Calculated properties

| Compound | Symmetry | System | Functional | Remark | Result |
|---|---|---|---|---|---|
| cubic BAs | - | Ge(B)-V(B) associate, most stable configuration on the diffusion path | r2SCAN | not checked against measurements | relaxation volume (charge -2, Fermi level at the valence band top) 13.7 Å³; relaxation volume (charge -2, Fermi level at the conduction band bottom) 16.0 Å³ |
| the gas-phase dissociative ionization e⁻ + ZrH(iPr)3 → ZrH(iPr)2⁺ (rearranged) + iPr + 2 e⁻ | - | - | PBE0-D3(BJ)//ωB97X-D3(BJ) | not checked against measurements | thermochemical threshold energy at 0 K 7.80 eV |
| amorphous HfO2 loaded with 5.0 nm⁻² HBr, starting from the bare surface | - | recoil ejection of H2O from the surface, whole H2O group kicked along the outward surface normal, 1 O–Hf bond to the surface, group's O atom 3.60 Å below the topmost atom, 1.19 nm² cell, 0 K | PBEsol on r2SCAN geometries | not checked against measurements; a learned potential made the glass | frozen-atom removal energy (to take neutral H2O far away with every atom frozen) 1.54 eV |
| ordered Hf0.5Zr0.5O2 | Pc, no. 7 | Al(Hf)-W(Hf) associate, polar orthorhombic phase, Hf and Zr in alternate (001) planes, charge -2, spin 3/2, about C1 symmetry, nucleus: O with 2 Zr at 2.01 to 2.14 Å and 1 W at 2.07 Å, 2.07 Å from the atom with the most spin | DD-PBE0 on HSE06 geometries | the sign means little, as η is near 1 | quadrupole coupling eQVzz/h of ¹⁷O -2.09 MHz |
| gaseous Cu(nacnac)(SMe2) | - | name: (dimethyl sulfide)(N,N'-dimethyl-2,4-pentanediiminato)copper | ωB97M-V//ωB97X-D3(BJ) | the ion is at best metastable | Cu 4s share of the extra electron's orbital in the fragmented anion 63 %; N 2p share of the extra electron's orbital in the fragmented anion 4 %; share of the extra electron's orbital in the fragmented anion that lies outside the free atoms' occupied shells 24 %; root-mean-square radius of the extra electron's orbital in the fragmented anion 2.9 Å |
| indium gallium oxide (amorphous, 1 In per 5 Ga) | - | Ga atom (bonded to 4 O; 3.97 Å from the defect) at an O vacancy (charge 0; the missing O was bonded to 2 In and 2 Ga; nearest metals Ga at 1.0 Å, Ga at 2.2 Å, In at 2.2 Å, In at 2.8 Å and Ga at 3.2 Å) | r2SCAN | not checked against measurements; a learned potential made the glass; with the core hole its sign may differ | initial-state Ga 1s binding-energy shift (relative to its element's mean in the defect-free film) 0.38 eV; initial-state Ga 1s binding-energy shift (relative to the same atom without the defect) -0.10 eV |
| SiOₓ (amorphous, x = 1.5, cell formula Si44O66) | - | one N2 molecule | PBE0-D3(BJ) on r2SCAN+rVV10 geometries | not checked against measurements; the glass is a bond-switching model; in some cells the top is approximate, as no saddle converged, or a lower site may be missing | barrier to diffusion (highest point of the easiest path through the glass, relative to the lowest site, median over 5 cells) 1.30 eV |
| hydroxylated α-cristobalite SiO2(101) (single silanols, 4.9 OH/nm²) | - | band of the Hf-O stretch of OH bonded to Hf (the higher in wavenumber of 2 such; one mode per cell) at the reacting site before the step Hf-O-H* + SiMe3(NMe2) → Hf-O-SiMe3* + HNMe2 (earlier: HfCl4 binds at O-H and loses Cl as HCl, then H2O replaces the grafted group's Cl with OH, releasing HCl (three times)), 1.6 nm² surface cell | r2SCAN+rVV10 | such values missed their lab check in r2SCAN+rVV10; less sure, as it couples to atoms that were held | harmonic wavenumber 698 cm-1; harmonic wavenumber with D in place of H 679 cm-1 |
| 4H-SiC | - | point defect Ru(i), 4H polytype, charge -1, spin 1/2, about C1 symmetry, nucleus: Si with 4 C at 1.86 to 2.01 Å and 1 Ru at 2.28 Å, 2.28 Å from the atom with the most spin | PBEsol on HSE06 geometries | - | net spin on the atom (in its Voronoi cell) 0.012 electrons |
| single sodium atom on the (100) face of iron | - | - | r2SCAN+rVV10 | this method missed its lab check on metal adatoms | adsorption energy from the free atom (negative if bound) -1.621 eV |
| defect complex of an oxygen vacancy and an added hydrogen atom near the a-ZrO2/a-Al2O3 heterointerface | - | depth in a-Al2O3 = 0.9 Å, relative to interface 1 | HSE06 | one site in one model; includes a wider rearrangement of the stack; not checked against measurements | binding energy (positive if bound) relative to a free H atom (charge 0 before and after) 2.58 eV; binding energy (positive if bound) relative to a free H atom (Fermi level at the CBM of amorphous ZrO2) 2.58 eV |
| a-As2Se3 | - | reaction As-As + HF → As-F + H-As of one molecule with one As-As bond, single 2.55 Å As–As bond, a low-TS choice, attacked As linked to 2 Se and 1 As, leaving As linked to 2 Se and 1 As at angles of 101° and 103° to the bond | PBE0-D3(BJ) on r2SCAN+rVV10 geometries | a learned potential made the glass | calculated gap of the cell at Γ (before the molecule comes) 2.53 eV; calculated gap of the cell at Γ (with the molecule beside it, before it reacts) 2.46 eV; calculated gap of the cell at Γ (in the product) 2.43 eV |